Simulation summary

Calculations on SnSiS3 (space group R3c) with rev-vdW-DF2 yield a volume per atom of 26.5 Å3/atom.
With r²SCAN+SOC, we obtain for a neutral vacancy on the Te sublattice (site 3 of 5) in Ti3Te5 (space group #2) (32-atom cell) a DOS near E_F (about ±0.4 eV) of 0.779 states/eV per atom.